r2SCAN+rVV10 predicts that a neutral Re monovacancy in monoclinic Sr2CoReO6 in P21/c, monoclinic (40-atom host supercell) (remark: not the ground state) has a total magnetic moment per cell of 14.99 μB and a max. atomic spin moment ms of 2.857 μB. r2SCAN+rVV10 predicts that a Nb dopant on an Y site in A-type yttrium oxide in P-3m1, trigonal (1/18 substitution) has a total magnetic moment per cell of 2 μB and a max. atomic spin moment ms of 1.132 μB. HSE12 gives an Au dopant on a Pd site in L12 FePd3 (1/24 substitution) (remark: doubtful) a total magnetic moment per cell of 36.25 μB. DFT (PBEsol) gives a Te dopant on a Sb site in monoclinic Rb2SnSb2 in C2/c, monoclinic (1/12 substitution) (remark: doubtful: the moment doesn't fit the electron count, so bands are partly filled on this k-mesh) a total magnetic moment per cell of 0.815 μB and a max. atomic spin moment ms of 0.067 μB. DFT (PBEsol) gives a Sn dopant on a Bi site in rhombohedral Mg2YBiO6 in R3, rhombohedral (1/4 substitution) a total magnetic moment per cell of 1 μB and a max. atomic spin moment ms of 0.142 μB. r2SCAN+D3(BJ) gives a Bi dopant on a Mg site (site 2 of 2) in orthorhombic magnesium orthovanadate in Cmce, orthorhombic (1/6 substitution) a total magnetic moment per cell of 1 μB and a max. atomic spin moment ms of 0.412 μB. r2SCAN+rVV10 predicts that a neutral O vacancy (next to 2 Mn and 1 Ti) in TiMnO4 in P21/c (36-atom cell) has a total magnetic moment per cell of 0.000 μB and a max. atomic spin moment ms of 3.177 μB. HSE12s gives a neutral Si-on-Al antisite in a sheet of AlPSiS (48-atom cell) (remark: doubtful) a total magnetic moment per cell of 1 μB. DFT (r2SCAN) predicts that a C dopant on a P site (site 4 of 5) in trigonal In5GaP5As in P3m1, trigonal (1/20 substitution) (remark: doubtful) has a total magnetic moment per cell of 0.468 μB and a max. atomic spin moment ms of 0.049 μB. WC gives a Sb dopant on a S site in tetragonal Ag2Cu2TiS4 in I-42m, tetragonal (1/16 substitution) (remark: doubtful) a total magnetic moment per cell of 0.048 μB and a max. atomic spin moment ms of 0.006 μB. r2SCAN+rVV10 gives a Sb dopant on a Hf site in cubic hafnium pyrovanadate in Pa-3, cubic (1/4 substitution) a total magnetic moment per cell of 0.925 μB and a max. atomic spin moment ms of 0.107 μB. PBEsol+SOC gives substitutional Co in hexagonal diamond silicon in P63/mmc, hexagonal (1/36 substitution) (remark: doubtful) a total magnetic moment per cell of 0.500 μB, a max. atomic spin moment ms of 0.266 μB and a largest single-atom μ_orb (magnitude) of 0.030 μB. rVV10 predicts that a neutral Cl interstitial in AlSCl in P21/m (48-atom cell) (remark: doubtful: the cell isn't fully relaxed) has a total magnetic moment per cell of 0.042 μB and a max. atomic spin moment ms of 0.007 μB. WC gives a Li dopant on a Na site in monoclinic NaNiSO4F in C2/c, monoclinic (1/4 substitution) (remark: not the ground state) a total magnetic moment per cell of 8 μB and a max. atomic spin moment ms of 1.655 μB. rVV10 gives V substituting for Sb (3-fold site) in stibnite Sb2S3 in Pnma (1 in 16) a total magnetic moment per cell of 2 μB and a max. atomic spin moment ms of 1.755 μB. DFT (PBEsol) gives a neutral Zn vacancy in MgBeZn2O4 in I-42m (40-atom cell) a total magnetic moment per cell of 2 μB and a max. atomic spin moment ms of 0.262 μB. DFT (PBEsol) predicts that a neutral Rb vacancy in Rb2CN2 in C2/m (35-atom cell) has a total magnetic moment per cell of 1 μB and a max. atomic spin moment ms of 0.043 μB. PBEsol+D3(BJ) predicts that a neutral In monovacancy (site 4 of 4) in monoclinic ordered In0.8Ga0.2As in Cm, monoclinic (30-atom host supercell) (remark: doubtful: the moment doesn't fit the electron count, so bands are partly filled on this k-mesh) has a total magnetic moment per cell of 0.891 μB and a max. atomic spin moment ms of 0.367 μB. DFT-LDA predicts that a neutral As monovacancy (site 1 of 4) in rhombohedral ordered Ga0.875Al0.125P0.5As0.5 in R3m, rhombohedral (48-atom host supercell) (remark: doubtful) has a total magnetic moment per cell of 0.479 μB and a max. atomic spin moment ms of 0.042 μB. rVV10 gives a Bi dopant on a Sn site in cubic Ba2ZrSnO6 in Fm-3m, cubic (1/4 substitution) (remark: doubtful) a total magnetic moment per cell of 0.406 μB and a max. atomic spin moment ms of 0.084 μB. DFT (PBEsol) gives a neutral Ta monovacancy in monoclinic iron(II) tantalate in C2/m, monoclinic (36-atom host supercell) a total magnetic moment per cell of 19 μB and a max. atomic spin moment ms of 3.762 μB. DFT-LDA predicts that a neutral F monovacancy (4-fold site) in trigonal CsRbTeF6 in P3, trigonal (27-atom host supercell) has a total magnetic moment per cell of 1 μB and a max. atomic spin moment ms of 0.584 μB. DFT-LDA gives a neutral K monovacancy (next to 1 Sb) in tetragonal K2Ca2SbBi in P4mm, tetragonal (24-atom host supercell) (remark: doubtful) a total magnetic moment per cell of 0.001 μB and a max. atomic spin moment ms of 0.000 μB. r2SCAN+rVV10 gives a Zn dopant on an Al site (4-fold site) in monoclinic Al4TiO8 in C2/m, monoclinic (1/12 substitution) a total magnetic moment per cell of 1 μB and a max. atomic spin moment ms of 0.205 μB. HLE17 gives a Cu dopant on a Ni site in trigonal SrNi2F6 in P-31m, trigonal (1/6 substitution) a total magnetic moment per cell of 11 μB and a max. atomic spin moment ms of 1.715 μB. DFT (r2SCAN) gives a W dopant on a Pb site in galena (lead sulfide) (1/16 substitution) (remark: doubtful: the moment doesn't fit the electron count, so bands are partly filled on this k-mesh) a total magnetic moment per cell of 3.334 μB and a max. atomic spin moment ms of 2.040 μB. DFT (r2SCAN) predicts that a neutral Mg monovacancy (site 1 of 2) in rhombohedral magnesium orthogermanate in R-3, rhombohedral (42-atom host supercell) has a total magnetic moment per cell of 2 μB and a max. atomic spin moment ms of 0.607 μB. N12-SX gives a Ta dopant on an Os site in rhombohedral Li2OsCl6 in R-3, rhombohedral (1/4 substitution) a total magnetic moment per cell of 5 μB and a max. atomic spin moment ms of 1.387 μB. hybrid DFT (HSE06) gives neutral N at an interstitial site in cubic MgCo in Fd-3m, cubic (24-atom host supercell) (remark: doubtful) a total magnetic moment per cell of 22.09 μB. DFT (r2SCAN) predicts that a neutral Ba monovacancy in trigonal BaMgO2 in P3121, trigonal (36-atom host supercell) has a total magnetic moment per cell of 2 μB and a max. atomic spin moment ms of 0.271 μB. DFT (r2SCAN) gives a Cd dopant on a Bi site (site 1 of 2) in rhombohedral MnBi2GeS6 in R3, rhombohedral (1/6 substitution) (remark: not the ground state; doubtful: the moment doesn't fit the electron count, so bands are partly filled on this k-mesh) a total magnetic moment per cell of 10.25 μB and a max. atomic spin moment ms of 4.124 μB. DFT (r2SCAN) predicts that an In dopant on a Ge site in monoclinic PbGeP2O8 in C2/c, monoclinic (1/4 substitution) has a total magnetic moment per cell of 1 μB and a max. atomic spin moment ms of 0.099 μB.